DFT results

Al-terminated Al3Ta(110): AlH2(N(CH3)2)* -> AlH(N(CH3)2)* + H* / r2SCAN+rVV10//rev-vdW-DF2 (remark: this method puts whole depositions too far uphill) / reaction energy with each species adsorbed separately 0.73 eV
CHCHCHCHCO(a) → CCHCHCHCO(a) + H(a) on the Co(0001) facet / RPBE//rev-vdW-DF2 (remark: not checked against measurements) / reaction energy with each species adsorbed separately -0.08 eV
reaction tmeda* → CH3N(CH2)CH2CH2N(CH3)CH3* + H* on Ni/Si-terminated NiSi(111), tmeda: tetramethylethylenediamine / r2SCAN+rVV10//rev-vdW-DF2 (remark: not checked against measurements) / reaction energy with each species adsorbed separately -0.50 eV
β-Si3N4(0001) with 6.0 × 10¹⁴ cm⁻² OH and 6.0 × 10¹⁴ cm⁻² NH, reaction N-H* + Hf(NMe2)4 → N-Hf(NMe2)3* + HNMe2 (Hf(NMe2)4 = tetrakis(dimethylamido)hafnium) at a full inhibitor layer of (dimethylamino)trimethylsilane (bound by SiMe3(NMe2) + H* → SiC3H9* + C2H7N; 2.0 per nm²), less one molecule per cell,, simulation cell cross-section 1.50 nm² / rev-vdW-DF2//r2SCAN+rVV10 (remark: not checked against measurements; other bonds change too; the slab has a lower form) / energy of the separated products relative to the separated reactants -0.26 eV
splitting of MoO2(C2H5)I* into co-products MoO2I* and C2H5* on the (110) face of molybdenum / r2SCAN+rVV10//rev-vdW-DF2 (remark: this method puts whole depositions too far uphill; a bond is so stretched that an adsorbate may be little more than its pieces) / reaction energy with each species adsorbed separately -0.52 eV
bare TiN(100) slab, reaction Ta(NMe2)5 → C10H29N5Ta* + H* (by C-H scission, with the H going to the surface's N; Ta(NMe2)5 = pentakis(dimethylamido)tantalum), simulation cell cross-section 1.16 nm² / r2SCAN+rVV10 (remark: not checked against measurements) / reaction energy to the adsorbed products, relative to the separated reactants -1.29 eV
reaction SiN(C(CH3)(NCH(CH3)2))(CH(CH3)2)* → iPr-amd* + Si* on Co/Si-terminated CoSi(100), iPr-amd: N,N'-diisopropylacetamidinate / r2SCAN+rVV10//rev-vdW-DF2 (remark: not checked against measurements; the slab's lower magnetic state isn't used) / reaction energy with each species adsorbed separately -0.42 eV
ring cleavage of surface-bound cyclo[CCHCHCHCH] to give the open-chain species CHCHCHCCH* on Ru(10-11) / r2SCAN+rVV10//rev-vdW-DF2 (remark: not checked against measurements) / reaction energy with each species adsorbed separately -0.54 eV
amorphous HfO2 with 6.7 OH per nm², reaction O-H* + HfCl4 → O-HfCl3* + HCl at a full inhibitor layer of ethanethiol (bound by EtSH + OH* → C2H5S* + H2O; 3.3 per nm²), 1.19 nm² cell / r2SCAN+rVV10 (remark: not checked against measurements; one patch of a glass that a learned potential made; the separated products may be too high) / energy of the separated products relative to the separated reactants -0.60 eV
amorphous Si2N2O surface model with NH2, OH and NH groups at respective areal densities of 1.7, 3.4 and 3.4 nm⁻², reaction O-H* + Ru(EtCp)2 → O-Ru(EtCp)* + EtCpH (Ru(EtCp)2 = bis(ethylcyclopentadienyl)ruthenium), simulation cell cross-section 1.18 nm² / rev-vdW-DF2//r2SCAN+rVV10 (remark: not checked against measurements; its edge-sharing tetrahedra may be unusually reactive; one patch of a glass that a learned potential made; the slab has a lower form) / reaction energy to the adsorbed products, relative to the separated reactants 0.54 eV / energy of the separated products relative to the separated reactants 2.08 eV / reaction energy from the separated reactants to the separated products, with the surface annealed 2.01 eV / energy cost of desorbing the volatile by-product 1.54 eV
clean iridium (111) surface, reaction Cl* + H* → HCl (ligand's removal by adsorbed hydrogen; following HCl → Cl* + H*), periodic surface cell, 1.02 nm² / rev-vdW-DF2//r2SCAN+rVV10 (remark: not checked against measurements) / ΔE_rxn (separated products) 1.26 eV / reaction energy with products still adsorbed 1.04 eV / energy needed to release the adsorbed product into the gas phase 0.22 eV
reaction Mo((CH3)3CN)(NH2)* → Mo((CH3)3CN)* + NH2* on Mo/N-terminated β-Mo2N(001) / r2SCAN+rVV10//rev-vdW-DF2 (remark: this method puts whole depositions too far uphill; the program warned about an electronic state) / reaction energy with each species adsorbed separately 1.25 eV
the reaction CH2F2* → CHF2* + H* on Rh(111) / r2SCAN+rVV10//rev-vdW-DF2 (remark: not checked against measurements; the slab's lower magnetic state isn't used) / reaction energy with each species adsorbed separately -0.40 eV
clean (111) surface of copper, reaction RuO4 → RuO3* + O* at a full inhibitor layer of ethanol (bound by EtOH → C2H5O* + ½ H2; 4.7 per nm²), simulation cell cross-section 1.48 nm² / rev-vdW-DF2//r2SCAN+rVV10 (remark: not checked against measurements; the inhibitors move aside, over an unknown barrier) / reaction energy to the adsorbed products, relative to the separated reactants -2.07 eV
splitting of CH3CO* into co-products CH3* and CO* on the (111) face of platinum / r2SCAN+rVV10//rev-vdW-DF2 (remark: not checked against measurements) / reaction energy with each species adsorbed separately -0.59 eV
the reaction SiCl3OC(CH3)(CHC(CH3)(O))* → acac* + SiCl3* on Si-terminated IrSi(011) (axes b < a < c), acac: acetylacetonate / r2SCAN+rVV10//rev-vdW-DF2 (remark: not checked against measurements; a lower, chelated state may have been missed) / reaction energy with each species adsorbed separately -0.96 eV
a-SiO2 with 4.1 Si-CH3 groups/nm², etch step (*O)3Si(CH3) + HF(g) + HF(g) → (*O)3SiF + CH4(g) + HF(g) (HF replacing CH3, with a second HF as the proton's relay), four-coordinate Si site, Si-O = 1.62/1.64/1.67 Å and Si-C = 1.85 Å in the initial state, 1.85 Å bond dissociates, 1.45 nm² periodic cell / RPBE//r2SCAN+rVV10 (remark: not checked against measurements; may include the release of crowding strain; one patch of a glass that a learned potential made; one site of one small amorphous model) / energy of the separated products relative to the separated reactants -1.66 eV / final-state energy relative to the separated reactants (products still adsorbed) -1.60 eV / energy change on desorption of both gaseous product molecules -0.07 eV
Si(100)-(2×1) slab fully Cl-capped at the dimers, one Cl per dimer atom, etch step (*Si)2(*SiCl)Si• + F2(g) → (*Si)2(*SiCl)SiF + F(g) (the dangling bond taking F from F2), 1.18 nm^2 surface supercell / RPBE//r2SCAN+rVV10 (remark: not checked against measurements; other bonds change too) / net reaction energy including product desorption, relative to the separated reactants -3.56 eV
the reaction SiI2CH3* → SiICH3* + I* on Si-terminated hexagonal MoSi2(10-11) / r2SCAN+rVV10//rev-vdW-DF2 (remark: not checked against measurements; the surface itself rearranges) / reaction energy with each species adsorbed separately -0.91 eV
SiFN(CH3)2(ads) → N(CH3)2(ads) + SiF(ads) on RhSi(011) with Si termination, MnP structure type, axes b < a < c / RPBE//rev-vdW-DF2 (remark: not checked against measurements) / reaction energy with each species adsorbed separately 0.28 eV
reaction Ni(NO)* → Ni* + NO* on Al/Ni-terminated NiAl(110) / r2SCAN+rVV10//rev-vdW-DF2 (remark: this method puts whole depositions too far uphill) / reaction energy with each species adsorbed separately 0.20 eV
CH3CCHC(CH3)O(a) → CH3CCH(a) + CH3CO(a) at the Si-terminated CoSi2(111) surface / rev-vdW-DF2 (remark: not checked against measurements) / reaction energy with each species adsorbed separately -0.24 eV
biaxially strained (+3.0%) clean Si(001)-(2×1), reaction Te (adatom) + Si (top layer) → Te (top layer) + Si (adatom) (an adatom's exchange into the top layer), periodic surface cell, 2.51 nm² / RPBE//r2SCAN+rVV10 (remark: not checked against measurements; a bare dimer is flat rather than buckled in some state; on this stretched face a flat dimer may be lower) / reaction energy (ΔE_rxn) 0.68 eV / reaction energy for forming the product at the most favourable site found 0.62 eV
dissociation of adsorbed MoOCl into MoO* and Cl* on Si-terminated Mo3Si(110) / rev-vdW-DF2 (remark: this method puts whole depositions too far uphill) / reaction energy with each species adsorbed separately 0.60 eV
reaction CCC* → C2* + C* on the Si-terminated tetragonal WSi2(112) surface / r2SCAN+rVV10//rev-vdW-DF2 (remark: not checked against measurements; the surface itself rearranges) / reaction energy with each species adsorbed separately 1.10 eV
dissociation of adsorbed SiBrCl into adsorbed SiCl and Br on Si/Ti-terminated C54 TiSi2(131) (a < b < c setting) / rev-vdW-DF2 (remark: not checked against measurements) / reaction energy with each species adsorbed separately -0.15 eV
BSG (Si30B8O72, B:Si = 4:15), reaction B-O + H2O → B-OH + H-O of one molecule with one B-O bond, lowest value found among bonds of this type / r2SCAN+rVV10 (remark: this method missed its lab check on reaction energies; the glass is a bond-switching model) / energy change on reaction, starting from the free gas and the gas-free glass (negative when favoured) -0.87 eV
amorphous hydrogenated silicon nitride (SiN:H) with 20 atomic percent hydrogen (simulation cell Si44N62H26), reaction Si-N + NH3 → Si-NH2 + H-N of one molecule with one Si-N bond, mean from a sample of 3 typical bonds / r2SCAN+rVV10 (remark: this method missed its lab check on reaction energies; the glass is a bond-switching model; at some sites the attacked bond doesn't fully break) / energy change on reaction, starting from the free gas and the gas-free glass (negative when favoured) 2.38 eV
amorphous SiO2 network averaging 1/6 OH group per Si atom (model stoichiometry Si36O75H6), reaction Si-O + NH3 → Si-NH2 + H-O of one molecule with one Si-O bond, one bond chosen for product stability, 1.62 Å long, coordination 4 O at the attacked Si and 2 Si at the leaving O, angle at that O 152° / PBE0-D3(BJ) on r2SCAN+rVV10 geometries (remark: the same calculation in r2SCAN+rVV10 missed its lab check on reaction energies; the glass is a bond-switching model) / energy change on reaction, starting from the free gas and the gas-free glass (negative when favoured) -0.43 eV
bare W(110), reaction HfI4 → HfI3* + I* at a full inhibitor layer of butylphosphonic acid (bound by BuPO3H2 → PC4H10O3* + ½ H2; 5.4 per nm²), less one molecule per cell,, 1.48 nm² cell / rev-vdW-DF2//r2SCAN+rVV10 (remark: not checked against measurements; the inhibitors move aside, over an unknown barrier; the reference layer relaxed to a lower form) / reaction energy to the adsorbed products, relative to the separated reactants 0.72 eV
amorphous sp²-BN, reaction B-N + HF → B-F + H-N of one molecule with one B-N bond, lowest value found among bonds of this type / r2SCAN on r2SCAN+rVV10 geometries (remark: the same calculation in r2SCAN+rVV10 missed its lab check on reaction energies; the glass is a bond-switching model) / energy change on reaction, starting from the free gas and the gas-free glass (negative when favoured) -3.64 eV